First-principles data

transition-state theory on HSE06-D3(BJ)//r2SCAN+rVV10 run on amorphous SiO2 with 4.1 OH per nm², tetraisopropoxohafnium adsorbed, 1.45 nm² cell (remark: not checked against measurements; one patch of a glass that a learned potential made; the slab has a lower form) finished: Arrhenius parameter E_a of molecular desorption at 250 °C = 1.66 eV, decadic logarithm of the molecular desorption rate constant in s⁻¹ at 150 °C = 1.5, decadic logarithm of the molecular desorption rate constant in s⁻¹ at 250 °C = 5.3, decadic logarithm of the molecular desorption rate constant in s⁻¹ at 350 °C = 7.8, decadic logarithm of the molecular desorption rate constant in s⁻¹ at 450 °C = 9.6
transition-state theory on HSE06-D3(BJ)//r2SCAN+rVV10 run on amorphous Al2O3 with 7.2 OH per nm², MoF6 adsorbed on a full inhibitor layer of (dimethylamino)trimethylsilane (bound by SiMe3(NMe2) + H* → SiC3H9* + C2H7N; 2.7 per nm²), 1.11 nm² cell (remark: not checked against measurements; one patch of a glass that a learned potential made; the slab has a lower form; with estimated vibrations) finished: Arrhenius parameter E_a of molecular desorption at 400 °C = 0.36 eV, decadic logarithm of the molecular desorption rate constant in s⁻¹ at 250 °C = 11.8, decadic logarithm of the molecular desorption rate constant in s⁻¹ at 400 °C = 12.6, decadic logarithm of the molecular desorption rate constant in s⁻¹ at 550 °C = 13.1
transition-state theory on HSE06-D3(BJ)//r2SCAN+rVV10 run on amorphous Si3N4 surface with 4.3 NH2 nm⁻² and 4.3 NH nm⁻², pentakis(dimethylamido)tantalum adsorbed, in-plane cell area 1.16 nm² (remark: not checked against measurements; one patch of a glass that a learned potential made; the slab has a lower form) finished: Arrhenius parameter E_a of molecular desorption at 250 °C = 1.05 eV, decadic logarithm of the molecular desorption rate constant in s⁻¹ at 150 °C = 6.5, decadic logarithm of the molecular desorption rate constant in s⁻¹ at 250 °C = 8.9, decadic logarithm of the molecular desorption rate constant in s⁻¹ at 350 °C = 10.5, decadic logarithm of the molecular desorption rate constant in s⁻¹ at 450 °C = 11.7
transition-state theory on r2SCAN+rVV10 run on clean Ru(0001), (cyclopentadienyl)tris(dimethylamido)hafnium adsorbed on a full inhibitor layer of 1,3-dimethylimidazol-2-ylidene (bound by IMe → C5H7N2* + ½ H2; 3.8 per nm²), less one molecule per cell,, in-plane cell area 1.57 nm² (remark: not checked against measurements; with estimated vibrations) finished: Arrhenius parameter E_a of molecular desorption at 250 °C = 1.04 eV, log10 of the pre-exponential for desorption of the adsorbed molecule without reaction, in s⁻¹, at 250 °C = 19.1, decadic logarithm of the molecular desorption rate constant in s⁻¹ at 150 °C = 6.7, decadic logarithm of the molecular desorption rate constant in s⁻¹ at 250 °C = 9.1, decadic logarithm of the molecular desorption rate constant in s⁻¹ at 350 °C = 10.7
transition-state theory on rev-vdW-DF2//r2SCAN+rVV10 run on a-HfO2 with an OH site density of 6.7 sites/nm², (cyclopentadienyl)tris(dimethylamido)hafnium adsorbed on a full inhibitor layer of HCOOH (bound by HCOOH + OH* → CHO2* + H2O; 6.7 per nm²), less one molecule per cell,, in-plane cell area 1.19 nm² (remark: not checked against measurements; one patch of a glass that a learned potential made; with estimated vibrations) finished: Arrhenius parameter E_a of molecular desorption at 250 °C = 0.73 eV, decadic logarithm of the molecular desorption rate constant in s⁻¹ at 150 °C = 10.4, decadic logarithm of the molecular desorption rate constant in s⁻¹ at 250 °C = 12.1